Simulation summary

DFT-r2SCAN gives Zn on Cd's site in zinc-blende CdTe (F-43m) (neutral) (remark: a lower structure may have been missed; this charge state may not be the stable one) a d(Zn–Te) for the 4 closest Te atoms of 2.68 angstrom and a Zn–Te stretching force constant for the 4 nearest Te neighbors of 2.8 eV/Å².